Q: What does PBEsol on HSE06 geometries give for the (V_{N} + P_{Si}) complex in β-silicon nitride (charge +1, spin 1/2, on the N site with 3 Si at a mean 1.74 Å, about C1 symmetry, nucleus: Si with 4 N at 1.72 to 1.75 Å, 2.91 Å from the atom with the most spin) (remark: this charge is never the stable one; the isotropic part lacks core polarization)?
A: The isotropic hyperfine constant a(²⁹Si) is -23.4 MHz and the A_dip(²⁹Si) (A∥ = A_iso + 2A_dip) is -1.90 MHz.

Task: estimate the CCSD(T)-corrected RPA+rSE//r²SCAN+rVV10 result for AlCl3 on H-terminated Si(110), all top-layer Si dangling bonds capped by H (coverage 0.80 per nm², intact) (remark: not checked against measurements; counts from the monomer, though the vapour can be largely dimers).
Answer: Ead (negative values indicate attraction to the surface) -0.60 eV

Task: estimate the GGA-PBEsol result for copper substituted for silicon at the coincidence interface between silicon-terminated CoSi2(111) and beta-Si3N4(0001) (one solute atom per 0.49 nm², matched at 4:1 surface cells, rotated by 0°, Si3N4 strained by -1.2% and -1.2%) (remark: the same calculation in r2SCAN missed its lab check; an idealized interface, with no sites tried inside the Si3N4; the fracture surfaces are metastable).
Answer: Rice-Wang change in work of separation per solute atom, solute on the CoSi2 fracture surface (negative if embrittling) 0.32 eV

Q: What does r²SCAN+rVV10 give for the 180° domain wall on (010) in polar orthorhombic (Pca21) ZrO2 (with the tetragonal pattern reversed and the polar layers in register, which is locally Pbca, at -1% biaxial strain across the polar axis) (remark: not checked against measurements)?
A: The calculated band gap (of a single domain, on the supercell's k-mesh) is 4.4 eV, the calculated band gap (with the walls, on the supercell's k-mesh) is 4.4 eV, the VBM position relative to the single-domain VBM is -0.01 eV and the CBM shift with respect to the single domain is -0.04 eV.